Computed values

| crystal | case | functional | product-state bond length of the newly formed Si–Si bond [Å] |
|---|---|---|---|
| Si(100)-2×1 with both atoms of every dimer capped by a single H | reaction Si-H* + SiCl4 → Si-SiCl3* + HCl (ligand exchange on a hydrogen-ended surface), 1.18 nm² supercell | r²SCAN+rVV10 | 2.32 |